tetragonal Ga2S6Sr3 in I4/mmm by TM => formation energy from the elements -1.49 eV per atom